MACE-MPA-0 (machine-learned potential) run on hafnium molybdenum nitride (Hf₃Mo₄N₇) (C2/m, No. 12) (remark: without LO-TO splitting) finished: highest phonon wavenumber at q = 0 (without LO–TO splitting) = 601 cm^-1
rVV10 run on C12H16NiO2S8 (P-1) (remark: without LO-TO splitting) finished: highest phonon wavenumber at q = 0 (without LO–TO splitting) = 3043 cm^-1
PET-OMat-S (machine-learned potential) run on cesium potassium gold antimonide (Cs₃K₂AuSb₂) (R3̄m, No. 166) (remark: without LO-TO splitting) finished: highest phonon wavenumber at q = 0 (without LO–TO splitting) = 148 cm^-1
DFT (PBEsol) run on cubic potassium zinc fluoride, -1.2% biaxial strain in the (110) plane (remark: without LO-TO splitting) finished: highest phonon wavenumber at q = 0 (without LO–TO splitting) = 456 cm^-1; vs observed: unstrained KZnF3 (cubic perovskite, Pm-3m): highest zone-centre phonon 440 cm⁻¹ (highest of three infrared-active f1u modes, infrared absorption)